DFT results

- TaCo2Al2 intermetallic (Fmmm, orthorhombic): r2SCAN crystallographic density D_x 8.667 g/cm^3, average nearest-neighbor distance 2.528 Å, avg. distance from Ta to its 12 NNs 2.861 Å
- CsLaIn2I6 (R3): HSE03 computed E_g 2.80 eV